Simulation summary

With r2SCAN meta-GGA, we obtain for V<sub>2</sub>WRh<sub>9</sub> (space group P4/mmm) a reflectivity (450 nm) of 74 %, a reflectivity (550 nm) of 75 %, a reflectivity (633 nm) of 70 % and a reflectivity (650 nm) of 70 %.

Calculations on Y<sub>3</sub>Ru<sub>2</sub>Cu (space group P4/mmm) with r2SCAN meta-GGA yield an Y 4d orbital occupancy per atom of 2.1, an Y 4d-band center vs. E<sub>F</sub> (occupied states) of -1.97 eV, a Ru 4d orbital occupancy per atom of 7.5, a Ru 4d-band center vs. E<sub>F</sub> (occupied states) of -1.64 eV, a Cu 3d orbital occupancy per atom of 9.7 and a Cu 3d-band center vs. E<sub>F</sub> (occupied states) of -3.14 eV.

With r2SCAN meta-GGA, we obtain for La2Be2O5 (space group C2/c) a mean Bader atomic volume of lanthanum of 17.4 Å^3, a mean Bader atomic volume of beryllium of 1.4 Å^3 and a mean Bader atomic volume of oxygen of 13.1 Å^3.

With r2SCAN meta-GGA, we obtain for ScIn<sub>2</sub>F<sub>6</sub> (space group P-1) an elastic stiffness C45 of 8.1 GPa, an elastic stiffness C46 of 13.2 GPa and an elastic stiffness C56 of 21.1 GPa.